Simulation summary

Zr-substituted anatase TiO2 (1 Zr on Ti sites per 8 formula units), (101) film at +2% biaxial strain, space group P1, the ideal anatase cell's axes, single domain at 0 K and fixed strain / r2SCAN+rVV10 with PBEsol's Born charges and ε∞ (remark: this method missed its lab check; the cell is polar, so this may be a frozen ferroelectric's response) / out-of-plane dielectric constant between fields of ±1 MV/cm: 53.4 / field-induced polarization perpendicular to the film at 1 MV/cm, for the stiffer field polarity: 4.52 μC cm⁻² / volumetric energy storage density (ESD) at 1 MV/cm across the film thickness in the stiffer bias polarity: 2.22 J/cm³